Simulation summary

compound  symmetry  case  theory  γ_surf [J m⁻²]
Li₂ZnC₆As  P6̄m2  (0001)-oriented surface  r2SCAN  0.3
Cs₂HfO₃  Cmcm  (110)-oriented surface  r2SCAN+rVV10  0.5